Calculated properties

| Formula | Case | Functional | Remark | Segregation energy from the film's middle (negative if favorable) [eV per N] |
|---|---|---|---|---|
| anatase TiO2 (101) (bulk I41/amd, free-standing slab, 6 cation layers) | 2×1 cell, bare, doped with 1 N for O and 1 F for O per 39 Å² cell, dopants in the second cation layer | LDA on r²SCAN+rVV10 geometries | the same calculation in r2SCAN+rVV10 missed its lab check | 0.031 |
| (0001) slab in vacuum with 7 cation layers cleaved from bulk wurtzite ZnO (space group P6_3mc) | 2×2 cell, with 2 × (OH⁻ added on the positive face and H⁺ added on the negative face), doped with 2 N for O and 1 O vacancy per 36 Å² cell, dopants in the outermost cation layer at the polarization's positive face | one-shot HSE06 on r²SCAN+rVV10 orbitals and geometries | the same calculation in r2SCAN+rVV10 missed its lab check; unsure, as the film's gap is nearly or fully closed in r2SCAN+rVV10 with the dopants in the middle | -2.020 |
| freestanding (110)-oriented rutile SnO2 (P42/mnm) film 6 cation layers thick | p(2×1), clean surfaces, 2 substitutional N at O sites with 1 O vacancy per 43 Å² cell, dopants in the second cation layer from the surface | PBEsol on r²SCAN+rVV10 geometries | the same calculation in r2SCAN+rVV10 missed its lab check | -0.152 |
| substrate-free ZrO2 film with a thickness of 6 cation layers, cut parallel to the (111) plane of the polar Pca21 crystal | polar axis c, with 1 × (OH⁻ added on the positive face and H⁺ added on the negative face), doped with 2 N for O and 1 O vacancy per 46 Å² cell, dopants in the outermost cation layer at the polarization's positive face | r²SCAN+rVV10 | this method missed its lab check; includes a lasting rearrangement of the host; the doped film is only metastable with the dopants in the middle | -0.958 |